DFT results

| Formula | Symmetry | Case | Theory | Remark | Result |
|---|---|---|---|---|---|
| Sn$_2$InNi$_3$ | R32, rhombohedral | - | r²SCAN | - | N(E) within ~0.4 eV of E$_F$ 0.491 states/eV per atom; highest Γ-point phonon frequency of the simulation cell 242.7 cm-1 |
| Sn$_2$HgMgAsP$_3$ | P1, triclinic | - | r²SCAN | - | heat of formation -0.22 eV atom⁻¹ |
| ScB$_3$N$_4$ | Pm, monoclinic | - | r²SCAN | - | highest Γ-point phonon frequency of the simulation cell 1202 cm-1 |
| Cd3HgZn2Te6 | P3m1 | at 1.5 GPa | HSE | - | minimum optical phonon frequency ω$_{min}$ at the Γ point (imaginary modes negative) 17.92 cm-1 |
| Ag$_4$Au | I4/m, tetragonal | - | r2SCAN+SOC | - | heat of formation -0.05 eV atom⁻¹ |
| MgRuIrGa | F-43m | - | LDA | - | N(E) within ~0.2 eV of E$_F$ 0.828 states/eV per atom; mean magnitude of the group velocity on the Fermi surface 5.094 10⁵ m/s |
| Co2NiAl | P4/mmm | -1% uniaxial strain along [110] | HSE | without LO-TO splitting | maximum zone-center phonon frequency (no LO-TO splitting) 338 cm-1 |
| YCaLiF$_6$ | P3, trigonal | - | HSE | - | average volume per atom 11.6 A^3/atom |